At the a search for hops corrected in HSE06 (with a learned potential, which alone relaxed some or all structures) level, K4MgCl6 (R-3c) shows a HSE06 hybrid-functional diffusion barrier of chlorine vacancies along the easiest route of 0.321 eV.
At the a search for hops corrected in HSE06 (with a learned potential, which alone relaxed some or all structures) level, elpasolite Cs₂NaTbCl₆ shows a HSE06 hybrid-functional diffusion barrier of chlorine vacancies along the easiest route of 0.707 eV.
According to a search for hops corrected in HSE06 (with a learned potential, which alone relaxed some or all structures), Rb₄CdCl₆ (R3̄c, No. 167) has a HSE06 hybrid-functional diffusion barrier of chlorine vacancies along the easiest route of 0.353 eV.